Simulation summary

[r²SCAN+rVV10] Be-doped tetragonal (P42/nmc) HfO2 with Be on 3.12% of cation sites and compensating vacancies on 1.56% of O sites, in-plane lattice fixed to the polar phase's (111) plane at +2% biaxial strain, most stable orientation of this phase, one Hf31BeO63 special quasirandom structure (remark: this method missed its lab check; the tetragonal cell is distorted, and is tetragonal only on average): energy relative to the polar Pca21 film = 9.0 meV per formula unit
[rev-vdW-DF2 with spin-orbit coupling] a bilayer of GaSe-type Ga2SSe (Se-Ga-Ga-S from the bottom) on GaSe in AbbA CaaC stacking, sites lettered from the bottom, anions in capitals, strained to a common lattice (remark: not checked against measurements): valence band maximum relative to the vacuum above (at 0.17 of the way from Γ to K) = -5.950 eV, share of the valence band maximum on layer 1 from the bottom = 49 %, share of the valence band maximum on layer 2 from the bottom = 51 %, conduction band minimum relative to the vacuum above (at Γ) = -4.496 eV, share of the conduction band minimum on layer 1 from the bottom = 30 %, share of the conduction band minimum on layer 2 from the bottom = 70 %
[DFT-PBEsol] Co (cobalt metal) [P6_3/mmc], relaxed shear on the (0001) plane in the [1-100] direction at a fixed hydrostatic pressure of −2 GPa, stress and strain measured from equilibrium at that pressure: stiffness of the softest long-wavelength acoustic wave (at 8.8% shear strain) = 27.9 GPa
[DD-r²SCAN] cubic yttrium sesquioxide, Cl at the O position, net spin moment: 0 μB for charge +1, 1 μB for charge 0 (remark: the host also self-traps holes; such values missed their lab check): emission width at 0 K (hole capture at charge 0) = 0.57 eV
[transition-state theory on HSE06-D3(BJ)//r²SCAN+rVV10] Ge/Si(001)-2×1 with its top layer made of Ge and nothing else adsorbed, reaction Ga(C2H5)2* → GaC2H5* + H* + C2H4(g) (β-hydride elimination; the group's β H atom goes to a surface Ge atom that is three or more bonds from its site) at the two atoms of one dimer (Ge-Ga(C2H5)2 and Ge-H), A_cell = 2.36 nm² (remark: not checked against measurements; the surface rearranged as it relaxed): log10 of the rate constant of crossing the barrier in s⁻¹ (400 °C) = 5.6, log10 of the rate constant of crossing the barrier in s⁻¹ (600 °C) = 7.2, log10 of the rate constant of crossing the barrier in s⁻¹ (800 °C) = 8.2, log10 of the rate constant of crossing the barrier in s⁻¹ (1000 °C) = 8.9
[r²SCAN molecular dynamics] initially bare amorphous HfO2, with O replaced by 2 F at 10.0 per nm², recoil ejection of HfF from the surface, outward-normal kick to the whole HfF group incl. shared ligands, 3 Hf-O, 2 Hf-F and 1 F-Hf bonds to the surface, Hf 3.39 Å below the highest atom, 1.19 nm² cell, 0 K, one trajectory, 18.36 eV recoil (remark: may be off, as the trajectory didn't conserve energy well; a learned potential made the glass): angle of its flight from the normal (as the HfF3O comes clear) = 13 degrees, kinetic energy of its lateral motion (as the HfF3O comes clear) = 0.13 eV, kinetic energy of its rotation and vibration (as the HfF3O comes clear) = 1.52 eV, kinetic energy of the slab (as the HfF3O comes clear) = 2.42 eV, largest displacement in the slab (as the HfF3O comes clear) = 2.68 Å
[r²SCAN-D4/SMD//B3LYP-D4] aqueous Si–N hydrolysis of the Si(NH2)2(OH)-NHSiH3 cluster model of SiN_x with water as the attacking species, no extra explicit waters, [etchant] = 1 mol/L, by an associative mechanism (remark: this method missed its lab check): Gibbs energy of the reactant complex relative to the separated reactants (25 °C) = 3.3 kJ/mol, Gibbs energy of the first transition state relative to the separated reactants (Si-O forms and H transfer, 25 °C) = 86.2 kJ/mol, Gibbs energy of the intermediate relative to the separated reactants (adduct, 25 °C) = -13.9 kJ/mol, Gibbs energy of the second transition state relative to the separated reactants (Si-N breaks and H transfer, 25 °C) = 74.0 kJ/mol, Gibbs energy of the product complex relative to the separated reactants (25 °C) = -26.8 kJ/mol
[PBEsol at r²SCAN's lattice] C-type scandium sesquioxide, N at the O position, charge +4, C1 symmetry, local vibrational mode: the 2nd highest of 2, an asymmetric O-N-O stretch (remark: its lab check passed, but had no case like this): harmonic wavenumber = 956 cm-1
[RPBE + transition-state theory with a kT/h prefactor] a Si dangling bond (backed by three Si) near the interface of HfO2 on Si(001), 0.6 Å into the Si from interface 1, the upper (001) face of Si against HfO2, total charge 0, reaction: Si-H + NH3 → Si-NH2 + H2 (remark: one path at one site in one model; the bonds that change differ from those named; not checked against measurements): log10 of the zero-point-corrected forward rate per second (at 125 °C) = 9.2, log10 of the zero-point-corrected forward rate per second (at 400 °C) = 11.0, log10 of the zero-point-corrected reverse rate per second (at 125 °C) = 5.7, log10 of the zero-point-corrected reverse rate per second (at 400 °C) = 8.9
[HSE06-D3(BJ)//r²SCAN+rVV10] Si(100)-2×1 with the dangling bond of every dimer atom saturated by one H, etch step (*Si)2(*SiH)SiI + I2(g) → (*Si)(*SiH)SiI2 + *SiI (I2 breaking the Si-Si back bond), A_cell = 1.18 nm² (remark: its k-points omit Γ, so the gap may be too wide): theoretical gap of the thin slab with its surface states (before the step) = 2.11 eV, highest occupied level of the slab (before the step, relative to vacuum) = -5.70 eV, lowest unoccupied level of the slab (before the step, relative to vacuum) = -3.59 eV, theoretical gap of the thin slab with its surface states (with the products adsorbed) = 1.92 eV
[r²SCAN+rVV10] single B adatom on bare CoSi2(111), ending in a Si-Co-Si trilayer (remark: it lies within the top layers, so is no ordinary adatom): distance to the nearest Si atom (at its lowest site) = 1.98 Å, height above the clean surface's outermost atom (at its lowest site) = 0.22 Å, Bader charge (at its lowest site) = -0.90 e, magnitude of its Hirshfeld spin moment (at its lowest site) = 0.00 μB
[transition-state theory with Eckart tunneling on PBE0-D3(BJ)//ωB97X-D3(BJ)] Cu(iPr-amd) + O → Cu(CH3CH(CH3)NC(CH2)NCH(CH3)CH3) + OH in the gas phase, iPr-amd: N,N'-diisopropylacetamidinate (remark: not checked against measurements; in ωB97M-V at 300 °C it's limited by collisions, so only an upper bound; overstated, as the saddle lies below the reactants; the pair may be trapped as a complex): log10 of the rate constant in cm³ molecule⁻¹ s⁻¹ (100 °C, high-pressure limit) = -9.2, log10 of the rate constant in cm³ molecule⁻¹ s⁻¹ (200 °C, high-pressure limit) = -9.2, log10 of the rate constant in cm³ molecule⁻¹ s⁻¹ (300 °C, high-pressure limit) = -9.1, log10 of the rate constant in cm³ molecule⁻¹ s⁻¹ (400 °C, high-pressure limit) = -9.1
[HISS] O vacancy close to the o-HfO2(100)/a-SiO2 heterointerface, 3.0 Å into the orthorhombic HfO2 from interface 2, at a site bonded to 4 Hf, Fermi level at the VBM of orthorhombic HfO2, against O2 molecules (remark: one site in one model; not checked against measurements): formation energy (charge +1) = 1.97 eV, formation energy (charge 0) = 6.67 eV, formation energy (charge -1) = 12.78 eV, formation energy (charge -2) = 18.63 eV
[transition-state theory with Eckart tunneling on PW6B95-D3(BJ)//ωB97X-D3(BJ)] gas-phase ligand exchange MoO2(acac)2 + Al(CH3)3 → MoO2(acac)(CH3) + Al(acac)(CH3)2, acac: acetylacetonate (remark: not checked against measurements; overstated, as the saddle lies below the reactants): log10 of the rate constant in cm³ molecule⁻¹ s⁻¹ (100 °C, high-pressure limit) = -14.0, log10 of the rate constant in cm³ molecule⁻¹ s⁻¹ (200 °C, high-pressure limit) = -14.4, log10 of the rate constant in cm³ molecule⁻¹ s⁻¹ (300 °C, high-pressure limit) = -14.7, log10 of the rate constant in cm³ molecule⁻¹ s⁻¹ (400 °C, high-pressure limit) = -14.8
[HSE06-D3//r²SCAN+rVV10] WCl5 on anatase TiO2(101) fluorinated to 5.2 nm⁻² terminal F plus 5.2 nm⁻² bridging F, molecular adsorption, coverage 0.86 nm⁻² (remark: not checked against measurements; the program warned about an electronic state; the gap nearly closes, so it's sensitive to the cell and method): adsorption energy (negative if bound) = -0.75 eV
[DFT (r2SCAN)] Y-substituted InAs (F-43m, 1.56% Y occupancy on the In site, 2.8×10²⁰ cm⁻³), periodically repeated neutral impurity, at the pure host's r2SCAN+rVV10 lattice constants, SOC not included (remark: not checked against measurements): band velocity relative to the undoped band's (corrected for the array's band folding, conduction band, at the level that one electron per dopant would reach) = 0.99, spectral weight kept by the unfolded band (conduction band, at the level that one electron per dopant would reach) = 96 %, share of the band on Y (conduction band, at the level that one electron per dopant would reach) = 0.6 %, share of the band on the replaced atom before doping (conduction band, at the level that one electron per dopant would reach) = 1.0 %